We ran r²SCAN with spin–orbit coupling on conduction-band electrons in K<sub>3</sub>Rh(C<sub>2</sub>O<sub>4</sub>)<sub>2</sub>Cl<sub>2</sub>·4H<sub>2</sub>O [C2/m] (remark: The electrons are so heavy that they may hop rather than move in bands, which the calculation assumes) and found that its maximum PF/τ at 300 K is 5.8 ×10¹⁰ W/(m K² s), its maximum PF/τ at 600 K is 5.2 ×10¹⁰ W/(m K² s) and its maximum PF/τ at 900 K is 4.0 ×10¹⁰ W/(m K² s).
We ran HSE06 with spin–orbit coupling on holes in Cu2CdSiSe4 [Pmn21] and found that its maximum S²σ/τ at 300 K for abs(S) ≥ 100 μV/K is 5.2 ×10¹⁰ W/(m K² s).
We ran r²SCAN with spin–orbit coupling on electrons in Mg3SeS2 [Cc] and found that its maximum PF/τ at 300 K is 7.8 ×10¹⁰ W/(m K² s), its maximum PF/τ at 600 K is 25 ×10¹⁰ W/(m K² s) and its maximum PF/τ at 900 K is 45 ×10¹⁰ W/(m K² s).
We ran r²SCAN with spin–orbit coupling on hole transport in Se<sub>4</sub>Sn<sub>2</sub>Zr [Pbam] (remark: The undoped crystal's own electrons and holes change the coefficient by 10 μV/K or more up to 10¹⁸ per cm³ at 600 K and up to 10¹⁹ at 900 K, and the second set's often at heavier doping and lower temperature too. Those values hang on the gap, and on giving electrons and holes the same relaxation time. r2SCAN usually makes a gap too narrow. HSE06 gives these bands a gap of 0.99 eV) and found that its maximum PF/τ at 300 K is 5.8 ×10¹⁰ W/(m K² s), its maximum PF/τ at 600 K is 16 ×10¹⁰ W/(m K² s) and its maximum PF/τ at 900 K is 26 ×10¹⁰ W/(m K² s).
When holes in SrWON2 [P1] is calculated with HSE06 with spin–orbit coupling, the maximum PF/τ at 300 K is 13 ×10¹⁰ W/(m K² s), the maximum PF/τ at 600 K is 26 ×10¹⁰ W/(m K² s) and the maximum PF/τ at 900 K is 37 ×10¹⁰ W/(m K² s).
We ran HSE06 with spin–orbit coupling on holes in Ba3CaSn2O6 [P-3m1] and found that its maximum PF/τ at 300 K is 3.6 ×10¹⁰ W/(m K² s), its maximum PF/τ at 600 K is 9.2 ×10¹⁰ W/(m K² s) and its maximum PF/τ at 900 K is 14 ×10¹⁰ W/(m K² s).
We ran r²SCAN with spin–orbit coupling on hole transport in Ge<sub>2</sub>SSe [P2<sub>1</sub>/m] (remark: The undoped crystal's own electrons and holes change the coefficient by 10 μV/K or more up to 10¹⁸ per cm³ at 900 K, and the second set's often at heavier doping and lower temperature too. Those values hang on the gap, and on giving electrons and holes the same relaxation time. r2SCAN usually makes a gap too narrow. HSE06 gives these bands a gap of 1.52 eV) and found that its maximum S²σ/τ at 300 K for abs(S) ≥ 100 μV/K is 12 ×10¹⁰ W/(m K² s).
When conduction-band electrons in STeZn<sub>2</sub> [Cm] is calculated with HSE06 with spin–orbit coupling, the maximum S²σ/τ at 600 K for abs(S) ≥ 100 μV/K is 4.4 ×10¹⁰ W/(m K² s) and the maximum S²σ/τ at 900 K for abs(S) ≥ 100 μV/K is 9.2 ×10¹⁰ W/(m K² s).
When electrons in Sc2TeSe2 [Immm] is calculated with r²SCAN with spin–orbit coupling (remark: The undoped crystal's own electrons and holes change the coefficient by 10 μV/K or more up to 10¹⁹ per cm³ at 900 K, and the second set's often at heavier doping and lower temperature too. Those values hang on the gap, and on giving electrons and holes the same relaxation time. r2SCAN usually makes a gap too narrow. HSE06 gives these bands a gap of 1.16 eV), the maximum PF/τ at 300 K is 14 ×10¹⁰ W/(m K² s), the maximum PF/τ at 600 K is 36 ×10¹⁰ W/(m K² s) and the maximum PF/τ at 900 K is 63 ×10¹⁰ W/(m K² s).
When conduction-band electrons in CdTe<sub>3</sub>Zn<sub>2</sub> [Cc] is calculated with r²SCAN with spin–orbit coupling, the maximum S²σ/τ at 600 K for abs(S) ≥ 100 μV/K is 3.4 ×10¹⁰ W/(m K² s).
We ran r²SCAN with spin–orbit coupling on conduction-band electrons in Ba<sub>2</sub>CaMg<sub>2</sub>O<sub>16</sub>Si<sub>4</sub>Sr<sub>3</sub> [Pm] and found that its maximum S²σ/τ at 300 K for abs(S) ≥ 100 μV/K is 2.7 ×10¹⁰ W/(m K² s), its maximum S²σ/τ at 600 K for abs(S) ≥ 100 μV/K is 7.7 ×10¹⁰ W/(m K² s) and its maximum S²σ/τ at 900 K for abs(S) ≥ 100 μV/K is 15 ×10¹⁰ W/(m K² s).
When electrons in SrGeO4H2 [I-42d] is calculated with r²SCAN with spin–orbit coupling, the maximum PF/τ at 300 K is 2.7 ×10¹⁰ W/(m K² s), the maximum PF/τ at 600 K is 7.5 ×10¹⁰ W/(m K² s) and the maximum PF/τ at 900 K is 13 ×10¹⁰ W/(m K² s).